Compound & Symmetry & Method & Cell volume per atom [A^3/atom] \\
\hline
V5Ag & Cmmm & vdW-DF & 14.7 \\